At the harmonic transition-state theory on rev-vdW-DF2 level, the reaction SiHCl3* → SiHCl2* + Cl* on Si-terminated tetragonal MoSi2(112) precovered with 19.4 Mo per nm² (1.24 nm² cell) (remark: this method missed its lab check on clean surfaces' barriers; the surface itself rearranges; the layer rearranges into a lower form than its reference; a pose with a barely broken bond is lower; an adsorbed state may be short-lived; no saddle was found on the path; further bonds break past the saddle) shows a base-10 logarithm of the per-site reverse rate constant in s⁻¹ at 300 °C and unit coverages of -19.3. At the DD-r2SCAN level, boron at a substitutional site neighboring germanium at a substitutional site in diamond (C) (most stable configuration of each charge state) (remark: the pair may not be bound) shows a lowest principal elastic dipole moment at charge -1 and EF = Ev (positive sign: defect expands the lattice) of 36.7 eV, an intermediate principal double-force moment of the defect (elastic dipole, positive = expansive), charge -1, Fermi level at the top of the valence band of 36.7 eV and a P1 in the -1 charge state for EF = Ev (elastic dipole principal values ordered P1 ≥ P2 ≥ P3, positive for dilatation of the crystal) of 37.0 eV. At the HISS level, a nickel substitutional on zinc in B4 OZn (N↑ − N↓ equivalent to 3 μB at q = +1 and 2 μB at q = 0) (remark: such values missed their lab check) shows a spectral width of the emission at T = 0 K (e⁻ capture, initial q = +1) of 0.60 eV. According to harmonic transition-state theory on RPBE//rev-vdW-DF2, AlH3–N(CH3)3 bond cleavage in adsorbed AlH3(N(CH3)3) on Mo(110) precovered by 10.7 O/nm², giving AlH3* + N(CH3)3* (surface cell area 1.12 nm²) (remark: the layer has a lower arrangement that the search missed; the layer rearranges into a higher form than its reference, and a lower one may exist; only an estimate, as no saddle converged; may be too fast, as any rise to the separated fragments isn't counted; further bonds break past the saddle) has a log10(sr) at 300 °C, with sr the reactive sticking coefficient without blocking by the layer of 0.0. According to r2SCAN with HSE06 band edges, Se on O's site in ferroelectric LiTaO3 (R3c) (with the pure elements as reservoirs) (remark: not checked against measurements) has a defect formation enthalpy with the Fermi energy at midgap of 5.71 eV and a most stable charge state with the Fermi level at midgap of 2 e. At the r2SCAN + harmonic transition-state theory level, a Si dangling bond (three O back bonds) near the interface of SiO2 with the polar faces of 4H-SiC (4.6 Å into the amorphous SiO2 from interface 1, the Si face, (0001), of 4H-SiC against SiO2, total charge +1, reaction: Si-H → bare Si + H on a nearby anion) (remark: one path at one site in one model; the products have a lower arrangement; only H's modes are counted; no tunnelling; the same calculation in HSE06 missed its lab check) shows a factor by which the reverse reaction is faster with hydrogen than with deuterium at 125 °C of 4.2 and a factor by which the reverse reaction is faster with hydrogen than with deuterium at 400 °C of 2.4. At the RPBE on r2SCAN geometries level, vacancy-assisted manganese migration in N2TaTi (I41/amd) (ordered alloy, substitutional on the N site, paired with a N vacancy) (remark: the same calculation in r2SCAN missed its lab check; a lower path may be missing; diffusion in real samples may be far faster) shows a diffusion activation energy at the equilibrium vacancy concentration, N2 reference of 2.98 eV. According to r2SCAN, a chlorine substitutional on oxygen in m-O2Zr (at the O site with 3 Zr neighbors (average distance 2.09 Å), spin moment 0 μB in the +3 charge state and 1 μB in the +2 charge state, with the +2 charge state in a metastable structure) (remark: it has rearranged away from the named sites; the same atoms are lower as another defect; one charge is never the lowest (negative U); one vibration describes it poorly; one charge would lose its carrier to a band; the host also self-traps holes; such barriers missed their lab check, and real ones can be far lower) has an Eb,p (classical, CC diagram, q = +2 before capture) of 0.74 eV. At the DD-PBE0 on HSE06 geometries level, a magnesium substitutional on hafnium neighboring an yttrium substitutional on hafnium in monoclinic HfO2 (charge 0, spin 1/2, about C1 symmetry, nucleus: O with 1 O at 1.32 Å, 1 Hf at 2.26 Å and 1 Y at 2.39 Å, 1.32 Å from the atom with the most spin) shows a ¹⁷O isotropic hyperfine coupling constant of -38.6 MHz, an anisotropic ¹⁷O hyperfine coupling constant b (A∥ = a + 2b) of -72.8 MHz and an integrated spin magnetization in the atom's Voronoi volume of 0.402 electrons. At the PBEsol ΔSCF on r2SCAN+rVV10 geometries level, a surface Ta atom (bonded to 10 Ta, and to O and C of the adsorbate; 0.1 Å above the adsorbate-free surface's top heavy atom) beside intact adsorbed acetylacetone (enol) on clean (110) surface of tantalum (adsorbate coverage of 0.81 per nm²) (remark: its lab check passed, but had no case like this) shows a Ta 4f7/2 binding energy (referenced to the Fermi level, calibrated to one measured line) of 22.19 eV and a Ta 4f7/2 CLS relative to the substrate component of 0.63 eV. At the r2SCAN+rVV10 level, a Si atom (in H6NSi2; bonded to 3 H and N; one of 2 alike) of the adsorbed product of the step SiH3(NSi2H6) → SiH3* + NSi2H6* on bare TiN(100) surface (adsorbate coverage of 0.86 per nm²) (remark: the program warned about the relaxation's electronic state; the product may have lower forms) shows a length of the shortest silicon–hydrogen bond of 1.49 Å, a largest bond length d(Si–H) of 1.52 Å, a d(Si–N) of 1.71 Å and a z − z(top heavy atom of the adsorbate-free surface) of 2.7 Å. At the r2SCAN+rVV10 level, a shorted FeCAP made of (111)-oriented Pca21 HfO2 and Ru(0001) electrodes (6 cation planes thick, hcp Ru strained to fit the film, abrupt single-domain model, polarization counted from cubic fluorite, with 1/2 O removed and 1/2 N added for each outermost cation at its top interface, polarized away from the top interface, planes counted from the interface that the polarization points away from) (remark: not checked against measurements) shows a layer-resolved out-of-plane cation–anion polar shift (cation layer 2) of 0.18 Å, a layer-resolved out-of-plane cation–anion polar shift (cation layer 3) of 0.18 Å, a layer-resolved out-of-plane cation–anion polar shift (cation layer 4) of 0.18 Å, a layer-resolved out-of-plane cation–anion polar shift (cation layer 5) of 0.18 Å and a layer-resolved out-of-plane cation–anion polar shift (cation layer 6) of 0.23 Å.